DFT results

compound, space group, system, theory, remark, static dielectric constant, experiment
MgCd2Se2Te, Imm2, -, GGA-PBEsol, doubtful, 10, -
La6MoO12, R-3, "+1.5% biaxial strain in the (10-10) plane, other dimensions held", GGA-PBEsol, -, 37, -
Cu2HfBr6, R-3, -, GGA-PBEsol, -, 11, -
Cs2MgI2Cl2, I4/mmm, -, r2SCAN+D3(BJ)-ATM, -, 10, -
FrAgCu2Se2, C2/m, -, GGA-PBEsol, -, 7, -
Na3TeF, Pm-3m, +2.4% uniaxial strain parallel to [111], r²SCAN, -, 10, -
Mg3HgS4, P-43m, "+3% (110) biaxial strain, out-of-plane dimension fixed", r²SCAN, -, 9, -
BeCdSi2P4, I-4, -, r2SCAN+D3(BJ), -, 11, -
CsNaZrF6, P312, -, r²SCAN, -, 5, -
Cs3InCl6, R-3, -, GGA-PBEsol, -, 7, -
Cs3Rb3Au4I2, C2/m, -, GGA-PBEsol, -, 7, -
Bi3Sb3WO12, R3, -, r²SCAN, -, 27, -
KHO, Cmc2_1, -, GGA-PBEsol, -, 9, -
β′-molybdenum(VI) oxide, P2_1/c, shear strain of +4.5% between the [010] and [001] directions, r²SCAN, doubtful: the cell may not be fully relaxed, 87, unstrained MoO3 (Pnma): static permittivity 35 (298 K)
LaLu3O6, Pmn2_1, "+2% (100) biaxial strain, out-of-plane dimension fixed", GGA-PBEsol, -, 31, -
Mg2CdZnO4, I-42m, "(001) biaxial strain, ε = +0.8%", GGA-PBEsol, -, 8, -